Calculated properties

Within RPBE at r2SCAN's lattice, the complex formed by an O atom occupying a N lattice site and an O atom occupying a N lattice site in zinc-blende boron nitride (Cs-symmetric defect, net charge 0) is found to have a ⟨d(O–B)⟩ (3 neighbors, defect O with the smaller minimum O–B distance) of 1.484 Å and a mean bond length d_O–B over 3 bonds of the defect O whose shortest bond to B is the longer of the two of 1.543 Å.